orthorhombic TaWMo2P4 [Amm2], +2% (001) biaxial strain
functional: revTPSS
average DOS within approximately ±0.2 eV of the Fermi level: 0.462 states/eV per atom

orthorhombic BiOBr (bismuth oxybromide) [Pnma], +0.75% (001) biaxial strain
functional: DFT-r2SCAN
lattice parameter a: 7.455 angstrom
unit cell dimension b: 3.942 angstrom
lattice parameter c: 9.257 angstrom
density: 7.443 g cm⁻³
mean nearest-neighbour (NN) spacing: 2.457 angstrom
shortest Bi–neighbor distance in the first coordination shell: 2.151 angstrom
lab value: unstrained BiOBr (tetragonal, P4/nmm): density = 8.08 g/cm³ (298 K)

tetragonal TaIrAl2 [I-4m2], uniaxial [110] strain of -2.4%
functional: DFT-PBE
remark: doubtful: it includes the strain energy of another functional's geometry
total energy per atom referenced to zero strain: 12.38 meV atom⁻¹

trigonal CuZn2O3 [P3m1], ordered P3m1 structure with 33% unlike-atom pairs
functional: DFT-PBE
volume: 12.2 Å³/atom

zincblende cadmium telluride
functional: DFT-r2SCAN
theoretical minimum direct band gap: 1.156 eV
lab value: band gap = 1.43 eV (zincblende, 298 K)

orthorhombic W2In2BC [Amm2]
functional: DFT-PBE
average DOS within approximately ±0.2 eV of the Fermi level: 0.467 states/eV per atom

tetragonal W7Mo [P-4m2], uniaxial [001] strain of -0.8%
functional: EAM (force field)
total energy per atom referenced to zero strain: 1.475 meV atom⁻¹
applied uniaxial stress (σ > 0 for tension): -3.560 GPa

cubic Sc3InN4 [Pm-3m]
functional: DFT-PBE
density: 5.332 g cm⁻³
mean nearest-neighbour (NN) spacing: 2.283 angstrom
lattice parameter a: 4.566 angstrom
average Sc-site bond length (6 nearest neighbors): 2.283 angstrom